an SnS-type monolayer of GeSe, at -4% biaxial strain, relaxed from a polar start / DFT (r2SCAN) (remark: not checked against measurements; the polarization's branch is taken from another method; another form is lower than the polar one) / in-plane polarization P_2D: 539 pC/m / metal-ion effective charge averaged over its polar off-centering: 5.2 e
an SnS-type monolayer of Si2SSe (Si and S above, Si and Se below), relaxed from a polar start / r2SCAN+rVV10 (remark: not checked against measurements; the polarization's branch is taken from another method; another form is lower than the polar one) / in-plane polarization P_2D: 621 pC/m / metal-ion effective charge averaged over its polar off-centering: 4.0 e